compound, system, theory, remark, "relative free energy of the product complex (PC) at 25 °C, with the sum of the isolated reactants set to zero [kJ mol⁻¹]"
aqueous cleavage of the Si-O bond of Si(OH)2-O in the ring Si(OH)2O(SiH2O)2 (a cluster model of strained SiO2) by H3PO4 with H3O⁺, "associative mechanism, 3 additional explicit waters, preformed etchant complex at 1 mol/L", PBE0-D3(BJ)/SMD//B3LYP-D4, this method missed its lab check, 7.7